Simulation summary

compound & symmetry & system & functional & remark & result \\
\hline
the reactant complex of the gas-phase protolysis InF3 + HI → InF2I + HF & - & singlet & ωB97X-D3(BJ) & - & entropy change from the isolated reactants at 298 K and 1 bar -109.7 J/(mol K); sum of Hirshfeld charges on the atoms of the first reactant -0.33 e \\
Ti on the Zr sublattice at the 180° domain boundary on (010) in polar orthorhombic ZrO$_2$ (Pca2_1, No. 29) & - & with the tetragonal pattern reversed and the polar layers in register, which is locally Pbca, charge 0, defect at (0, 0, 0) of the non-polar parent's cell, one defect per 54 Å² of wall & PBEsol on r2SCAN+rVV10 geometries & not checked against measurements & E$_{bind}$ (defect–wall, positive when attractive) -0.002 eV; energy difference between the two domains (absolute value) 0.000 eV \\
free pair of neutral calcium and vanadium atoms & - & lowest electronic state found & scalar-relativistic r2SCAN & - & excitation energy from the lowest to the next electron configuration found at 0.3 Å 0.81 eV; excitation energy from the lowest to the next electron configuration found at 0.7 Å 0.53 eV; excitation energy from the lowest to the next electron configuration found at 0.8 Å 0.15 eV; excitation energy from the lowest to the next electron configuration found at 0.9 Å 0.73 eV; excitation energy from the lowest to the next electron configuration found at 1 Å 0.02 eV; excitation energy from the lowest to the next electron configuration found at 1.1 Å 0.36 eV \\
porous organosilicate glass (SiCOH) with a CH3:Si ratio of 2:3 (Si$_{27}$C$_{18}$O$_{45}$H$_{54}$ model) & - & one HF molecule, at one cell's lowest site, centred 2.67 Å from the nearest atom of the undisturbed glass, closest contact H to O 1.63 Å, at rest & r2SCAN+rVV10 & the glass is a bond-switching model & molecular Bader charge -0.05 e; molecular bond distance d$_{mol}$ 0.959 angstrom; maximum host-atom displacement 0.30 angstrom; host strain energy 0.06 eV \\
amorphous In-Zn oxide (In:Zn = 1:3) & - & O atom (bonded to 1 In and 3 Zn; 2.67 Å from the defect) at interstitial H (charge -1; as H on metal; nearest metals Zn at 1.6 Å, Zn at 1.9 Å, In at 2.9 Å, Zn at 3.0 Å and Zn at 3.0 Å) & r2SCAN & such values missed their lab check; a learned potential made the glass; usually not the lowest form at this charge & electric quadrupole coupling constant C_Q of the O-17 nucleus -2.64 MHz; electric field gradient asymmetry parameter 0.48 \\
OH-terminated amorphous InGaZnO$_4$ (6.9 OH nm⁻²) & - & reaction O-H* + SnMe4 → O-SnMe3* + CH4 (first ligand exchange), 1.16 nm² cell & HSE06-D3(BJ)//r2SCAN+rVV10 & r2SCAN+rVV10 missed its lab check on barriers; one patch of a glass that a learned potential made & reaction barrier with respect to the adsorbed initial state 1.23 eV; ΔE$_{TS}$ (vs. separated reactants) 0.45 eV; E(TS) − E(adsorbed products) 1.83 eV; overall barrier height including desorption, max(E$_j$ − E$_i$) over all states i and later states j 1.23 eV \\
vitreous Al$_2$SiO$_5$ & - & one H2 molecule, at one cell's bottleneck, in a ring of 4 Al, 4 Si and 8 O atoms, centred 1.62 Å from the nearest atom of the undisturbed glass, closest contact H to O 1.94 Å & r2SCAN+rVV10 & not checked against measurements; a learned potential made the glass & permeation barrier (highest point on the lowest-barrier path through the glass, relative to the free gas) 1.28 eV; diffusion barrier (highest point on the lowest-barrier path through the glass, relative to the lowest-energy site) 1.41 eV; ZPE correction to the permeation barrier 0.16 eV \\
aqueous reaction H3PO4 + Si(OH)3(OSiF(OSi(OH)3)2) → SiF(OSi(OH)3)2(OP(O)(OH)2) + Si(OH)4 & - & undissociated molecules at 1 mol/L in pure water, no explicit solvent & ωB97M-V/C-PCM//B3LYP-D4 & checked against only a few measurements & change in Gibbs energy on reaction at 25 °C 3.2 kJ mol⁻¹ \\
cadmium(II) telluride (CdTe) & F-43m & intrinsic stacking fault (ISF) on (111), under 3% compressive strain along the plane's normal, counting the work against that constant stress & r2SCAN & - & normal displacement across the fault (positive for expansion) 0.029 angstrom; potential energy offset for electrons across the fault, cation-face side minus anion-face side 0.019 eV \\
gas-phase reaction In(tBu)3 → InH(tBu)2 + Me2C=CH2 & - & - & PBE0-D3(BJ) & - & modulus of the imaginary harmonic frequency of the transition structure 942 cm⁻¹; length of the C-H bond being cleaved at the first-order saddle point 1.666 angstrom; length of the In-C bond being cleaved at the first-order saddle point 2.425 angstrom; length of the incipient In-H bond at the first-order saddle point 1.873 angstrom \\
amorphous Ta$_2$O$_5$ surface with an OH density of 4.7 nm⁻² & - & MoO2Cl2 adsorbed on a full inhibitor layer of bis(dimethylamino)dimethylsilane (bound by SiMe2(NMe2)2 + H* → SiC4H12N* + C2H7N; 3.1 per nm²), less one molecule per cell,, 1.27 nm² cell, gas at 10 Pa & transition-state theory on HSE06-D3(BJ)//r2SCAN+rVV10 & not checked against measurements; a better pose may have been missed; one patch of a glass that a learned potential made; the slab has a lower form; with estimated vibrations & log10 θ$_{eq}$ of the intact molecule at 400 °C, neglecting reactions -9.1 \\
zinc-blende InP & F-43m & N on P's site next to a vacancy of In, in its lowest form at each charge & HSE06 & - & ε(2−/3−) − E$_v$ 0.88 eV; pressure derivative of the (-2/-3) level position above the valence-band maximum -27 meV/GPa; d[E$_C$ − ε(-2/-3)]/dP 115 meV/GPa \\
Pca2_1 ZrO$_2$ (101) slab in vacuum (8 cation layers) & - & polar axis c, with 4 H2O taken up on each face per 37 Å² cell & one-shot HSE06 on r2SCAN+rVV10 orbitals and geometries & not checked against measurements; it may have no barrier to the lower form; some molecules are loosely bound and turn easily; sensitive to the arrangement of H; only metastable; the k-mesh can miss a band edge & ionization energy I at the face with positive polarization charge 4.75 eV; E$_{vac}$ − E$_{VBM}$ at the negative polar surface 7.66 eV; electron affinity (positive polarization face) 0.31 eV; depth of the conduction band minimum below the vacuum level of the negative polar face 3.21 eV; calculated band gap (counting any surface states) 4.44 eV \\
rutile SnO2 & P42/mnm & N on O's site next to a vacancy of O, in its lowest form at each charge & HSE06 & not checked against measurements & lowest principal value of the defect elastic dipole, q = +1, Fermi energy at the valence-band maximum (expansion positive) -2.2 eV; intermediate principal double-force moment of the defect (elastic dipole, positive = expansive), charge +1, Fermi level at the top of the valence band 6.8 eV; most positive principal value of the elastic dipole tensor for charge state +1, Fermi level pinned at the VBM (positive for an expansive defect) 9.2 eV \\
solid AsI3 & - & molecular crystal, space group R-3, 2 formula units per primitive cell & rev-vdW-DF2 & the crystal's bond lengths may be wrong, to judge by measurements & mean As-I bond length 2.846 angstrom; intermolecular d$_{min}$(I···As) 2.92 angstrom; shortest intermolecular I···I distance 4.02 angstrom; shortest intermolecular As···As distance 4.14 angstrom \\
4H-carborundum & - & Ti$_{i}$, 4H polytype, charge +1, spin 3/2, about C3v symmetry, nucleus: Si with 4 C at 1.86 to 1.97 Å and 1 Ti at 2.47 Å, 2.47 Å from the atom with the most spin, mean of 3 alike & PBEsol on HSE06 geometries & - & site spin magnetisation (Voronoi-cell integration) 0.080 electrons \\
zircon (ZrSiO$_4$) & - & Va$_{O}$–Va$_{O}$ pair, in its lowest form at each charge & HSE06 & not checked against measurements & ΔE$_f$ (q = +4, E$_F$ = E$_{VBM}$) at a hydrostatic volume change ΔV/V$_0$ = -1.5% 111 meV; ΔE$_f$ (q = +4, E$_F$ = E$_{VBM}$) at a hydrostatic volume change ΔV/V$_0$ = +1.5% -126 meV; strain-induced shift in formation energy under -2% in-plane biaxial strain on (001), q = +4, E$_F$ = E$_{VBM}$ 170 meV; strain-induced shift in formation energy under +2% in-plane biaxial strain on (001), q = +4, E$_F$ = E$_{VBM}$ -218 meV; change in defect formation energy at -1% strain under uniaxial stress along [100] for charge state +4, most favorable orientation, Fermi level at the VBM 38 meV; change in defect formation energy at +1% strain under uniaxial stress along [100] for charge state +4, most favorable orientation, Fermi level at the VBM -54 meV \\
clean p(2×2)-reconstructed Si(100) surface with asymmetric dimers & - & reaction SiH4 → SiH3* + H*, 1.18 nm² cell, gas at 10 Pa & transition-state theory on r2SCAN+rVV10 & this method missed its lab check on sticking probabilities; a lower path may exist & activation energy of the reaction from the adsorbed state, from the local Arrhenius slope at 250 °C 0.23 eV; log10 of the prefactor of the reaction from the adsorbed state in s⁻¹ at 250 °C 12.2; log10 of the first-order rate constant for reaction of the adsorbed species, in s⁻¹, at 250 °C 10.0; log10(k$_{rev}$/s⁻¹) at 250 °C -6.9; log10 of the reaction probability at 250 °C -1.6 \\
gas-phase reaction Si2H6 → SiH3SiH2 + H & - & - & optB88-vdW//PBE0-D3(BJ) & not checked against measurements & reaction enthalpy at 298 K 364.7 kJ mol⁻¹ \\
bare (110)-oriented molybdenum surface & - & F atom (bonded to 3 Mo of the surface; one of 6 alike) of reacted SF6 (split into S (on Mo) and 6 × F (on Mo)), coverage 0.89 per nm² & PBEsol ΔSCF on r2SCAN+rVV10 geometries & not checked against measurements; other products may be lower & ΔE$_B$(F 1s) relative to S-bonded F in SF$_6$ gas with the surface's pre-adsorption work function added -5.32 eV \\
the reaction Si2* → 2 Si* on Ni-terminated δ-Ni2Si(100) (axes b < a < c) & - & - & RPBE//rev-vdW-DF2 & not checked against measurements; the surface itself rearranges & ΔE of reaction with adsorbates at infinite separation -0.05 eV \\
low-density SiO$_2$ glass & - & one HCl molecule & r2SCAN on r2SCAN+rVV10 geometries & not checked against measurements; the glass is a bond-switching model; in some cells the top is approximate, as no saddle converged & median permeation barrier over 5 cells (highest point on the lowest-barrier path through the glass, relative to the free gas) 0.14 eV; median E$_a$ for diffusion (highest transition state on the easiest route through the glass vs. the most stable site, n = 5 cells) 0.35 eV \\
LiRuIn$_2$ & Fm-3m & r2SCAN structure & r2SCAN + Boltzmann transport with a constant mean free path & this method missed its lab check; the mean Hall coefficient's sign depends on the scattering that is assumed & low-field Hall coefficient R$_0$ at T = 295 K -0.567 ×10⁻¹⁰ m³/C \\
P42/nmc tetragonal HfO$_2$, Lu on 6.25% of cation sites, compensating O vacancies on 1.56% of O sites & - & stress-free, one quasi-random Hf30Lu2O63 cell & LDA & the same calculation in r2SCAN+rVV10 missed its lab check; functionals disagree widely & average low-frequency dielectric constant at constant strain 43.0; smallest eigenvalue of the static ε$_r$ tensor at zero strain change 20.8; intermediate principal static dielectric constant at constant strain 52.2; highest principal static k value at fixed strain 56.0 \\